Relaxed structures from a DFT study of the aqueous cleavage of the Si-Ge bond of SiH2(OH)-GeH3 (a cluster model of SiGe) by water (helped by NH3); 3 further explicit waters

They can include metastable forms and fragments. Learned potentials proposed many of the starting structures.

The reactants' complex (1 Ge, 17 H, 1 N, 5 O and 1 Si atoms, singlet), relaxed in B3LYP-D4 in a continuum of water:
25
pbc="F F F"
O 0.922 -0.386 0.069
Si 2.494 -0.165 -0.235
Ge 2.928 2.066 -1.017
O -0.598 -2.127 -1.18
N -0.936 1.492 -0.254
O -3.156 -1.723 -0.344
O -2.629 0.155 1.627
O -0.118 -0.686 2.483
H -1.685 1.176 0.401
H 3.35 -0.383 0.974
H 3.013 -1.104 -1.278
H 4.426 2.322 -1.314
H 2.49 3.137 0.012
H 2.156 2.381 -2.323
H 0.015 -1.465 -0.732
H -0.495 -1.967 -2.13
H -3.489 -2.58 -0.039
H -1.302 1.522 -1.211
H -0.133 0.781 -0.181
H -2.234 -1.902 -0.666
H -2.893 -0.542 0.981
H -1.798 -0.193 2.029
H -0.613 2.428 0.008
H 0.331 -0.617 1.588
H -0.048 -1.619 2.733

The products' complex (1 Ge, 17 H, 1 N, 5 O and 1 Si atoms, singlet), relaxed in B3LYP-D4 in a continuum of water:
25
pbc="F F F"
O -0.911 -2.378 0.56
Si 0.678 -2.199 1.022
Ge -1.175 -0.482 -2.437
O -2.604 -0.408 1.482
N 2.188 0.704 -0.915
O 1.187 -0.68 1.076
O 0.4 2.917 -0.448
O -0.438 1.273 1.594
H -1.559 -1.723 0.919
H 1.424 -3.025 0.027
H 0.833 -2.857 2.359
H 0.193 -1.185 -2.432
H -2.297 -1.531 -2.364
H -1.321 0.325 -3.742
H -2.94 -0.568 2.377
H -1.904 0.284 1.589
H 3.185 0.9 -0.788
H 1.809 0.07 -0.112
H 1.65 1.594 -0.891
H 2.05 0.247 -1.822
H 0.056 2.415 0.332
H -1.272 0.471 -1.238
H 0.801 3.717 -0.076
H 0.216 0.504 1.447
H -0.248 1.616 2.48

An intermediate (1 Ge, 17 H, 1 N, 5 O and 1 Si atoms, singlet), relaxed in B3LYP-D4 in a continuum of water:
25
pbc="F F F"
O 1.024 1.756 -0.905
Si -0.515 2.352 -0.839
Ge -1.423 0.153 2.631
O -1.628 1.179 -0.494
N 0.715 -2.112 0.476
O 1.394 -0.248 -2.646
O 1.952 0.285 1.278
O -0.961 -1.247 -1.645
H 1.218 1.064 -1.599
H -0.493 3.383 0.22
H -0.912 2.899 -2.154
H -2.242 0.371 3.984
H -1.17 -1.411 2.862
H -0.013 0.595 3.265
H -1.667 0.874 0.472
H 1.378 -2.835 0.177
H 0.065 -1.881 -0.307
H 1.233 -1.245 0.767
H 0.173 -2.457 1.276
H 1.351 0.011 -3.579
H 0.54 -0.704 -2.461
H 1.665 0.88 0.548
H 1.358 0.506 2.02
H -1.682 -1.751 -2.051
H -1.359 -0.415 -1.295

An intermediate (1 Ge, 17 H, 1 N, 5 O and 1 Si atoms, singlet), relaxed in B3LYP-D4 in a continuum of water:
25
pbc="F F F"
O -1.44 1.275 -0.963
Si -1.148 0.547 0.721
Ge 0.9 1.793 1.023
O 0.647 0.415 -2.417
N 1.268 -2.02 1.722
O -3.381 0.11 -2.433
O 1.846 -1.623 -1.018
O -0.841 -0.394 2.271
H -1.529 2.241 -0.976
H -2.389 1.176 1.262
H -1.169 -0.771 0.032
H 1.014 2.395 2.453
H 2.162 0.9 0.879
H 1.121 2.981 0.046
H -0.13 0.791 -1.916
H 1.268 1.153 -2.509
H 1.046 -3.005 1.897
H 1.464 -1.88 0.703
H 0.45 -1.403 2.018
H -2.665 0.545 -1.897
H -2.914 -0.308 -3.171
H 1.679 -2.414 -1.552
H 1.398 -0.886 -1.507
H 2.102 -1.769 2.263
H -0.757 0.152 3.068
